| Crystal | Symmetry | Case | Theory | Remark | Result |
|---|---|---|---|---|---|
| SnAl2GeO6 | R3 | +2.4% biaxial strain in the (0001) plane | MACE-MPA-0 (machine-learned potential) | - | strain-induced change in total energy 14.52 meV atom⁻¹; average in-plane stress (tensile positive) 8.793 GPa |
| TiZr2HfSe8 | P2/m, monoclinic | biaxially strained by -1% in the (100) plane | r2SCAN+D3(BJ) | - | strain-induced change in total energy 2.410 meV atom⁻¹; average in-plane stress (tensile positive) -1.487 GPa |
| ZnHgCdS3 | P3m1, trigonal | (0001) plane strained biaxially by -3.6%, remaining dimensions unchanged | Stillinger-Weber (force field) | - | strain-induced change in total energy 34.70 meV atom⁻¹; average in-plane stress (tensile positive) -6.826 GPa |
| rock salt LiH | - | biaxially strained by +1% in the (001) plane | AM05 | - | strain-induced change in total energy 0.469 meV atom⁻¹; average in-plane stress (tensile positive) 0.907 GPa |
| CuNiCo | P3m1, trigonal | uniaxial [1-100] strain of -1% | PET-OMat-S (machine-learned potential) | - | strain-induced change in total energy 0.741 meV atom⁻¹; tension-positive uniaxial stress -2.131 GPa |
| LuCoGa5 | P4/mmm | -3% uniaxial strain along [001] | SevenNet-l3i5 (machine-learned potential) | - | strain-induced change in total energy 4.435 meV atom⁻¹; tension-positive uniaxial stress -2.750 GPa |
| Zn3Mn | P4/mmm, tetragonal | biaxially strained by +0.75% in the (100) plane | PET-OMat-S (machine-learned potential) | doubtful | strain-induced change in total energy 0.726 meV atom⁻¹; average in-plane stress (tensile positive) 1.210 GPa |
| δ-MoN | P63mc, hexagonal | biaxially strained by +1.5% in the (0001) plane | PET-OMAD-S (machine-learned potential) | - | strain-induced change in total energy 7.104 meV atom⁻¹; average in-plane stress (tensile positive) 7.523 GPa |